Computed values

an extra Y atom in amorphous Si4O5N2, charge 0, mean over cells
functional: DFT-r2SCAN
remark: a learned potential made the glass
strain energy of the glass at the transition state of migration: 9.38 eV